Simulation summary

According to r2SCAN ΔSCF on r2SCAN+rVV10 geometries, a surface Si atom (bonded to H and 3 N; 0.3 Å below the adsorbate-free surface's top heavy atom) beside reacted SiH2(NEt2)2 (split into C8H21N2Si (on N and Si) and H (on Si)) on beta-Si3N4 (0001) (clean surface) (adsorption density 0.67 nm⁻²) (remark: its lab check passed, but had no case like this; the surface is metastable, as it has a lower form; other products may be lower) has a Si 2p3/2 BE (vs. E_vac of the adsorbate-free surface, one-point calibration to experiment) of 106.98 eV, a Si 2p3/2 CLS relative to the substrate component of 0.17 eV, an initial-state term of ΔEB(Si 2p3/2) relative to the substrate line of 0.14 eV and a final-state (screening) contribution to the Si 2p3/2 binding energy shift from the substrate line of 0.03 eV.